{"formula": "hydroxyl-terminated α-Al2O3(0001) at a bridging OH coverage of 15.3 nm⁻²", "case": "Cl atom (in Cl2Zr; bonded to Zr; accepting an H bond from O) of the adsorbed product of the step O-H* + O-ZrCl3* → (O)2ZrCl2* + HCl (earlier: ZrCl4 binds at O-H and loses Cl as HCl), surface concentration Γ = 0.73 nm⁻²", "xc": "r2SCAN+rVV10", "remark": "the product may have lower forms", "Cl-Zr bond distance [Å]": 2.54, "accepted H-bond length (H···acceptor, O donor) [Å]": 2.32, "height h above the top non-H atom of the adsorbate-free slab [Å]": 2.7}